Simulation summary

Mg4ZnS5 (R3m) was studied in r²SCAN+D4, where its hole effective mass mh* harmonically averaged over directions equals 0.679 m_e. Within r²SCAN+D3(BJ), YGe2TaO8 (I-4m2) is found to have a hole effective mass mh* harmonically averaged over directions of 2.682 m_e. Within DFT-r2SCAN, trigonal NaGeO6I (P312, No. 149) (remark: doubtful) is found to have a hole effective mass mh* harmonically averaged over directions of 5.278 m_e. Within MS0, rhombohedral GaAlB3N5 (R3m, No. 160) is found to have a hole effective mass mh* harmonically averaged over directions of 0.920 m_e.